DFT results

| Crystal | System | Theory | Remark | Change in conductivity effective mass on including SOC (pristine host, rigid-band model, same hole density) [%] |
|---|---|---|---|---|
| beryllium-doped InSb (F-43m) with a dopant concentration of 9.0×10²⁰ atoms/cm³ (6.25% of the indium replaced) | periodic neutral dopants, pristine r2SCAN+rVV10 cell | r²SCAN | the same calculation in HSE06 missed its lab check | 28 |
| copper-doped CdTe (F-43m) with a dopant concentration of 9.0×10²⁰ atoms/cm³ (6.25% of the cadmium replaced) | periodic neutral dopants, pristine r2SCAN+rVV10 cell | r²SCAN | the same calculation in HSE06 missed its lab check | 15 |
| cadmium-doped GaAlAs2 (P-4m2) containing 3.4×10²⁰ cm⁻³ of substitutional Cd_Ga (3.12% of that sublattice) | ordered alloy, neutral dopants in a periodic supercell, undoped r2SCAN lattice parameters | r²SCAN | the same calculation in HSE06 missed its lab check | 23 |
| magnesium-doped InAlP2 (P-4m2) containing 3.4×10²⁰ cm⁻³ of substitutional Mg_Al (3.12% of that sublattice) | ordered alloy, neutral dopants in a periodic supercell, undoped r2SCAN lattice parameters | r²SCAN | the same calculation in HSE06 missed its lab check | 3 |